First-principles data

Task: estimate the rev-vdW-DF2 on r2SCAN+rVV10 geometries result for the reaction P-O + H2O → P-OH + H-O of one molecule with one P-O bond in BPSG with an atomic ratio B:P:Si = 3:2:14 (modeled as Si<sub>28</sub>B<sub>6</sub>P<sub>4</sub>O<sub>75</sub>) (local geometry of one site picked for a low-energy final state: 1.58 Å bond from the attacked P (4 O ligands) to the leaving O (bound to 1 P and 1 Si, 122° apart)) (remark: barely checked against measurements; the glass is a bond-switching model; other bonds change too; probably about 0.2 eV too low, to judge by coupled cluster on molecules).
Answer: TS energy (relative to the isolated molecule and bare glass) 1.07 eV and reaction barrier measured from the molecule's most stable state beside the bond 1.59 eV